Computed values

compound; symmetry; case; method; result
TaCu3; Pmmn, No. 59; -; PBEsol; "optical reflectivity at a wavelength of 589 nm 55.47 %; index of refraction n for 589 nm light 3.720; extinction coefficient at 589 nm 3.337; index of refraction n for 193 nm light 1.320"
In2GaP2As; Immm, No. 71; external pressure of 15 GPa; PBEsol; "optical reflectivity at a wavelength of 589 nm 51.61 %; index of refraction n for 589 nm light 5.101; index of refraction n for 193 nm light 1.151; extinction coefficient at 193 nm 2.516"
ZrNbCN; Pmma, No. 51; -0.5% (001) biaxial strain; TM; "optical reflectivity at a wavelength of 589 nm 39.05 %; index of refraction n for 589 nm light 2.401; extinction coefficient at 589 nm 2.047; index of refraction n for 193 nm light 2.255; extinction coefficient at 193 nm 2.317"
Ti4AgAl5; P4/mmm; +2.4% uniaxial strain along [001], other dimensions held; PBEsol; "optical reflectivity at a wavelength of 589 nm 52.33 %; index of refraction n for 589 nm light 3.302; extinction coefficient at 589 nm 3.033; index of refraction n for 193 nm light 1.171; extinction coefficient at 193 nm 2.585"